First-principles data

Calculations on ZrPdBaTe3 (P2_1/m, monoclinic) with r²SCAN+rVV10 yield a mean Bader basin volume (Ba) of 27.6 Å³, a mean Bader basin volume (Pd) of 21.4 Å³, a mean Bader basin volume (Zr) of 15.0 Å³ and a mean Bader basin volume (Te) of 37.2 Å³. Calculations on Au2Pt15La2 (R-3m, rhombohedral) with DFT-r2SCAN yield an electrons per atom (filled shells, La 5d) of 2.0, a band centre from the Fermi level (filled shells, La 5d) of -3.36 eV, an electrons per atom (filled shells, La 4f) of 0.2, a band centre from the Fermi level (filled shells, La 4f) of -2.19 eV, an electrons per atom (filled shells, Pt 5d) of 8.9 and a band centre from the Fermi level (filled shells, Pt 5d) of -3.26 eV. Calculations on PdMn3P2 (Pmc2_1, orthorhombic) with DFT-r2SCAN yield a volume of 14 Å³/atom. Calculations on BaCa3F8 (Pm-3m) with DFT-r2SCAN yield a nearest neighbours (Ca–F) of 2.40 Å and a nearest neighbours (Ba–F) of 2.57 Å.